Relaxed structures from a DFT study of Ni(NO) adsorbed on Al-terminated Ni2Al3(10-11)

They can include metastable forms and reference structures, such as a clean host or a free molecule. Learned potentials proposed many of the starting structures, and made any amorphous part.

A slab (Al60NNi31O), relaxed in rev-vdW-DF2 with the first 50 atoms held:
93
Lattice="11.7163 0 0 -5.5533 10.3166 0 0 0 22.5" pbc="T T F"
Al 5.361 1.13 6
Al 1.908 3.193 6
Al -1.546 5.256 6
Al 6.716 7.32 6
Al 3.262 9.383 6
Al 2.685 0.572 6.107
Al 8.154 1.882 6.054
Al -0.769 2.635 6.107
Al 4.7 3.946 6.054
Al 7.493 4.698 6.107
Al 1.246 6.009 6.054
Al 4.039 6.762 6.107
Al -2.208 8.072 6.054
Al 0.585 8.825 6.107
Al 6.055 10.136 6.054
Ni 9.837 0.777 7.418
Ni 6.383 2.841 7.418
Ni 2.929 4.904 7.418
Ni -0.524 6.967 7.418
Ni -3.978 9.031 7.418
Ni 7.162 0.221 7.528
Ni 3.708 2.284 7.528
Ni 0.254 4.348 7.528
Ni -3.2 6.411 7.528
Ni 5.063 8.474 7.528
Al 2.598 0.427 8.839
Al -0.856 2.49 8.839
Al 7.407 4.553 8.839
Al 3.953 6.617 8.839
Al 0.499 8.68 8.839
Al 5.391 1.179 8.892
Al 8.184 1.932 8.946
Al 1.937 3.243 8.892
Al 4.73 3.995 8.946
Al -1.517 5.306 8.892
Al 1.276 6.059 8.946
Al 6.746 7.369 8.892
Al -2.178 8.122 8.946
Al 3.292 9.433 8.892
Al 6.085 10.185 8.946
Ni 7.074 0.074 10.257
Ni 3.62 2.138 10.257
Ni 0.166 4.201 10.257
Ni -3.287 6.264 10.257
Ni 4.975 8.328 10.257
Ni 0.945 1.582 10.366
Ni 9.207 3.645 10.366
Ni 5.753 5.708 10.366
Ni 2.299 7.771 10.366
Ni -1.155 9.835 10.366
Al 8.114 1.801 11.643
Al 1.211 5.924 11.628
Al 2.606 0.46 11.722
Al 5.436 1.219 11.73
Al -0.856 2.493 11.708
Al 4.644 3.839 11.695
Al -1.467 5.342 11.744
Al 3.956 6.643 11.708
Al 6.757 7.45 11.723
Al -2.26 7.976 11.67
Al 0.517 8.706 11.7
Al 5.998 10.069 11.662
Al 1.954 3.284 11.774
Al 7.457 4.619 11.781
Al 3.311 9.473 11.796
Ni 5.657 5.571 13.08
Ni -1.232 9.701 13.129
Ni 6.424 2.9 13.19
Ni 9.088 3.471 13.23
Ni -0.467 7.054 13.23
Ni 2.157 7.573 13.199
Ni 9.914 0.856 13.279
Ni 0.834 1.39 13.254
Ni 2.993 4.982 13.268
Ni -3.885 9.1 13.277
Al 7.136 7.062 14.306
Al 5.301 1.195 14.419
Al 8.006 1.639 14.425
Al -0.674 2.832 14.425
Al -1.778 5.388 14.407
Al 1 5.628 14.368
Al 4.08 6.874 14.449
Al 2.717 0.57 14.517
Al 2.053 3.129 14.475
Al -2.172 8.025 14.548
Al 0.592 8.889 14.466
Al 3.152 9.425 14.515
Al 5.931 9.752 14.462
Al 4.715 3.917 14.641
Al 7.41 4.456 14.754
N 4.67 8.642 15.305
Ni 5.817 5.813 15.771
O 4.593 7.343 16.167

A slab (Al60NNi31O), relaxed in rev-vdW-DF2 with the first 50 atoms held:
93
Lattice="11.7163 0 0 -5.5533 10.3166 0 0 0 22.5" pbc="T T F"
Al 5.361 1.13 6
Al 1.908 3.193 6
Al -1.546 5.256 6
Al 6.716 7.32 6
Al 3.262 9.383 6
Al 2.685 0.572 6.107
Al 8.154 1.882 6.054
Al -0.769 2.635 6.107
Al 4.7 3.946 6.054
Al 7.493 4.698 6.107
Al 1.246 6.009 6.054
Al 4.039 6.762 6.107
Al -2.208 8.072 6.054
Al 0.585 8.825 6.107
Al 6.055 10.136 6.054
Ni 9.837 0.777 7.418
Ni 6.383 2.841 7.418
Ni 2.929 4.904 7.418
Ni -0.524 6.967 7.418
Ni -3.978 9.031 7.418
Ni 7.162 0.221 7.528
Ni 3.708 2.284 7.528
Ni 0.254 4.348 7.528
Ni -3.2 6.411 7.528
Ni 5.063 8.474 7.528
Al 2.598 0.427 8.839
Al -0.856 2.49 8.839
Al 7.407 4.553 8.839
Al 3.953 6.617 8.839
Al 0.499 8.68 8.839
Al 5.391 1.179 8.892
Al 8.184 1.932 8.946
Al 1.937 3.243 8.892
Al 4.73 3.995 8.946
Al -1.517 5.306 8.892
Al 1.276 6.059 8.946
Al 6.746 7.369 8.892
Al -2.178 8.122 8.946
Al 3.292 9.433 8.892
Al 6.085 10.185 8.946
Ni 7.074 0.074 10.257
Ni 3.62 2.138 10.257
Ni 0.166 4.201 10.257
Ni -3.287 6.264 10.257
Ni 4.975 8.328 10.257
Ni 0.945 1.582 10.366
Ni 9.207 3.645 10.366
Ni 5.753 5.708 10.366
Ni 2.299 7.771 10.366
Ni -1.155 9.835 10.366
Al 8.102 1.786 11.646
Al 4.635 3.874 11.638
Al -2.245 7.986 11.626
Al 6.012 10.043 11.64
Al 2.602 0.437 11.692
Al -0.832 2.513 11.723
Al 7.4 4.543 11.673
Al 1.178 5.917 11.671
Al 3.97 6.645 11.713
Al 3.335 9.472 11.738
Al 5.403 1.229 11.759
Al 1.962 3.283 11.766
Al -1.509 5.335 11.797
Al 6.779 7.401 11.797
Al 0.531 8.741 11.765
Ni 2.218 7.62 13.115
Ni 9.883 0.831 13.247
Ni 0.833 1.409 13.173
Ni 9.113 3.431 13.201
Ni 5.635 5.524 13.192
Ni -0.471 7.027 13.174
Ni -1.265 9.665 13.186
Ni 6.403 2.907 13.272
Ni 2.944 5.009 13.288
Ni -3.936 9.137 13.254
Al 2.737 0.719 14.427
Al 8.011 1.623 14.435
Al 4.452 3.604 14.398
Al 7.517 4.721 14.356
Al -2.378 7.795 14.356
Al 3.224 9.359 14.426
Al 5.918 9.888 14.442
Al 5.402 1.043 14.472
Al -0.794 2.558 14.54
Al 1.731 3.288 14.455
Al 4.063 6.809 14.489
Al 6.674 7.333 14.548
Al -1.446 5.118 14.555
Al 1.193 5.987 14.608
Al 0.575 8.744 14.657
N 8.327 6.269 15.092
Ni -0.6 7.019 15.78
O -2.237 5.862 16.119

A slab (Al60NNi31O), relaxed in rev-vdW-DF2 with the first 50 atoms held:
93
Lattice="11.7163 0 0 -5.5533 10.3166 0 0 0 22.5" pbc="T T F"
Al 5.361 1.13 6
Al 1.908 3.193 6
Al -1.546 5.256 6
Al 6.716 7.32 6
Al 3.262 9.383 6
Al 2.685 0.572 6.107
Al 8.154 1.882 6.054
Al -0.769 2.635 6.107
Al 4.7 3.946 6.054
Al 7.493 4.698 6.107
Al 1.246 6.009 6.054
Al 4.039 6.762 6.107
Al -2.208 8.072 6.054
Al 0.585 8.825 6.107
Al 6.055 10.136 6.054
Ni 9.837 0.777 7.418
Ni 6.383 2.841 7.418
Ni 2.929 4.904 7.418
Ni -0.524 6.967 7.418
Ni -3.978 9.031 7.418
Ni 7.162 0.221 7.528
Ni 3.708 2.284 7.528
Ni 0.254 4.348 7.528
Ni -3.2 6.411 7.528
Ni 5.063 8.474 7.528
Al 2.598 0.427 8.839
Al -0.856 2.49 8.839
Al 7.407 4.553 8.839
Al 3.953 6.617 8.839
Al 0.499 8.68 8.839
Al 5.391 1.179 8.892
Al 8.184 1.932 8.946
Al 1.937 3.243 8.892
Al 4.73 3.995 8.946
Al -1.517 5.306 8.892
Al 1.276 6.059 8.946
Al 6.746 7.369 8.892
Al -2.178 8.122 8.946
Al 3.292 9.433 8.892
Al 6.085 10.185 8.946
Ni 7.074 0.074 10.257
Ni 3.62 2.138 10.257
Ni 0.166 4.201 10.257
Ni -3.287 6.264 10.257
Ni 4.975 8.328 10.257
Ni 0.945 1.582 10.366
Ni 9.207 3.645 10.366
Ni 5.753 5.708 10.366
Ni 2.299 7.771 10.366
Ni -1.155 9.835 10.366
Al 8.087 1.819 11.642
Al 1.203 5.933 11.629
Al -2.251 7.997 11.646
Al 6.008 10.045 11.645
Al 2.623 0.457 11.727
Al -0.845 2.51 11.698
Al 1.952 3.293 11.723
Al 4.639 3.843 11.703
Al 7.423 4.575 11.728
Al 0.515 8.699 11.708
Al 3.304 9.499 11.746
Al 5.421 1.216 11.78
Al -1.485 5.354 11.759
Al 3.998 6.689 11.783
Al 6.793 7.394 11.781
Ni 5.661 5.532 13.127
Ni 9.872 0.896 13.236
Ni 0.836 1.39 13.2
Ni 9.113 3.472 13.185
Ni 2.96 4.972 13.157
Ni 2.189 7.561 13.236
Ni -1.241 9.667 13.201
Ni 6.398 2.936 13.297
Ni -0.472 7.078 13.261
Ni -3.916 9.114 13.267
Al 7.969 1.564 14.413
Al 1.964 3.146 14.4
Al 1.094 5.705 14.387
Al -2.377 7.823 14.444
Al 3.372 9.292 14.408
Al 5.896 9.926 14.445
Al 2.688 0.561 14.521
Al 5.258 1.219 14.485
Al -0.726 2.704 14.455
Al 7.602 4.718 14.498
Al -1.515 5.26 14.463
Al 6.575 7.408 14.466
Al 0.681 8.956 14.453
Al 4.547 3.973 14.717
Al 4.016 6.683 14.723
N 4.948 8.387 15.047
Ni 6.067 5.618 15.815
O 4.184 5.331 15.962

A slab (Al60NNi31O), relaxed in rev-vdW-DF2 with the first 50 atoms held:
93
Lattice="11.7163 0 0 -5.5533 10.3166 0 0 0 22.5" pbc="T T F"
Al 5.361 1.13 6
Al 1.908 3.193 6
Al -1.546 5.256 6
Al 6.716 7.32 6
Al 3.262 9.383 6
Al 2.685 0.572 6.107
Al 8.154 1.882 6.054
Al -0.769 2.635 6.107
Al 4.7 3.946 6.054
Al 7.493 4.698 6.107
Al 1.246 6.009 6.054
Al 4.039 6.762 6.107
Al -2.208 8.072 6.054
Al 0.585 8.825 6.107
Al 6.055 10.136 6.054
Ni 9.837 0.777 7.418
Ni 6.383 2.841 7.418
Ni 2.929 4.904 7.418
Ni -0.524 6.967 7.418
Ni -3.978 9.031 7.418
Ni 7.162 0.221 7.528
Ni 3.708 2.284 7.528
Ni 0.254 4.348 7.528
Ni -3.2 6.411 7.528
Ni 5.063 8.474 7.528
Al 2.598 0.427 8.839
Al -0.856 2.49 8.839
Al 7.407 4.553 8.839
Al 3.953 6.617 8.839
Al 0.499 8.68 8.839
Al 5.391 1.179 8.892
Al 8.184 1.932 8.946
Al 1.937 3.243 8.892
Al 4.73 3.995 8.946
Al -1.517 5.306 8.892
Al 1.276 6.059 8.946
Al 6.746 7.369 8.892
Al -2.178 8.122 8.946
Al 3.292 9.433 8.892
Al 6.085 10.185 8.946
Ni 7.074 0.074 10.257
Ni 3.62 2.138 10.257
Ni 0.166 4.201 10.257
Ni -3.287 6.264 10.257
Ni 4.975 8.328 10.257
Ni 0.945 1.582 10.366
Ni 9.207 3.645 10.366
Ni 5.753 5.708 10.366
Ni 2.299 7.771 10.366
Ni -1.155 9.835 10.366
Al 1.21 5.931 11.643
Al -2.266 7.968 11.629
Al 6 10.064 11.639
Al 2.609 0.455 11.718
Al 5.429 1.246 11.687
Al 8.106 1.788 11.675
Al -0.836 2.507 11.708
Al 4.638 3.854 11.685
Al 7.43 4.6 11.72
Al 3.955 6.63 11.715
Al 1.958 3.289 11.779
Al -1.472 5.342 11.76
Al 6.751 7.418 11.754
Al 0.532 8.732 11.76
Al 3.323 9.46 11.808
Ni 6.434 2.927 13.149
Ni -1.308 9.595 13.132
Ni 0.852 1.382 13.227
Ni 9.124 3.497 13.155
Ni 5.645 5.553 13.161
Ni 2.168 7.598 13.218
Ni -3.967 9.1 13.249
Ni 9.872 0.898 13.296
Ni 3.055 4.952 13.34
Ni -0.459 7.025 13.275
Al 5.286 1.075 14.293
Al -0.665 2.748 14.441
Al 1.11 5.66 14.407
Al 4.08 6.914 14.444
Al 6.692 7.301 14.445
Al -2.385 7.787 14.421
Al 5.801 9.815 14.4
Al 2.698 0.508 14.504
Al 2.073 3.091 14.476
Al 7.534 4.779 14.524
Al -1.546 5.236 14.464
Al 3.062 9.496 14.54
Al 8.096 1.882 14.58
Al 0.499 8.797 14.61
Al 4.754 3.745 14.674
N 6.501 3.509 15.47
Ni 6.854 0.32 15.83
O 7.24 2.396 16.149

A slab (Al60NNi31O), relaxed in rev-vdW-DF2 with the first 50 atoms held:
93
Lattice="11.7163 0 0 -5.5533 10.3166 0 0 0 22.5" pbc="T T F"
Al 5.361 1.13 6
Al 1.908 3.193 6
Al -1.546 5.256 6
Al 6.716 7.32 6
Al 3.262 9.383 6
Al 2.685 0.572 6.107
Al 8.154 1.882 6.054
Al -0.769 2.635 6.107
Al 4.7 3.946 6.054
Al 7.493 4.698 6.107
Al 1.246 6.009 6.054
Al 4.039 6.762 6.107
Al -2.208 8.072 6.054
Al 0.585 8.825 6.107
Al 6.055 10.136 6.054
Ni 9.837 0.777 7.418
Ni 6.383 2.841 7.418
Ni 2.929 4.904 7.418
Ni -0.524 6.967 7.418
Ni -3.978 9.031 7.418
Ni 7.162 0.221 7.528
Ni 3.708 2.284 7.528
Ni 0.254 4.348 7.528
Ni -3.2 6.411 7.528
Ni 5.063 8.474 7.528
Al 2.598 0.427 8.839
Al -0.856 2.49 8.839
Al 7.407 4.553 8.839
Al 3.953 6.617 8.839
Al 0.499 8.68 8.839
Al 5.391 1.179 8.892
Al 8.184 1.932 8.946
Al 1.937 3.243 8.892
Al 4.73 3.995 8.946
Al -1.517 5.306 8.892
Al 1.276 6.059 8.946
Al 6.746 7.369 8.892
Al -2.178 8.122 8.946
Al 3.292 9.433 8.892
Al 6.085 10.185 8.946
Ni 7.074 0.074 10.257
Ni 3.62 2.138 10.257
Ni 0.166 4.201 10.257
Ni -3.287 6.264 10.257
Ni 4.975 8.328 10.257
Ni 0.945 1.582 10.366
Ni 9.207 3.645 10.366
Ni 5.753 5.708 10.366
Ni 2.299 7.771 10.366
Ni -1.155 9.835 10.366
Al 8.114 1.81 11.639
Al 4.692 3.903 11.63
Al 5.986 10.049 11.645
Al 2.571 0.37 11.666
Al -0.85 2.505 11.704
Al 7.437 4.587 11.721
Al 1.201 5.94 11.65
Al 3.957 6.632 11.732
Al -2.247 7.989 11.667
Al 0.506 8.704 11.728
Al 5.491 1.187 11.766
Al 1.889 3.341 11.752
Al -1.487 5.348 11.772
Al 6.769 7.41 11.773
Al 3.307 9.468 11.774
Ni 3.609 2.174 12.876
Ni 0.863 1.396 13.169
Ni 6.444 2.946 13.244
Ni 9.136 3.471 13.198
Ni 5.659 5.545 13.22
Ni 2.179 7.593 13.214
Ni 9.857 0.867 13.264
Ni 3.017 4.922 13.341
Ni -0.458 7.045 13.285
Ni -3.951 9.089 13.288
Ni -1.283 9.722 13.289
Al 7.969 1.645 14.419
Al 1.11 5.697 14.429
Al -2.356 7.806 14.442
Al 5.874 9.884 14.42
Al -0.689 2.69 14.452
Al 7.544 4.741 14.48
Al -1.543 5.235 14.48
Al 4.066 6.83 14.486
Al 6.704 7.297 14.491
Al 0.61 8.908 14.494
Al 3.228 9.38 14.482
Al 2.619 0.548 14.564
Al 5.34 1.177 14.599
Al 1.938 3.121 14.587
Al 4.67 3.803 14.622
O 2.821 1.943 15.821
N 4.342 2.319 15.758
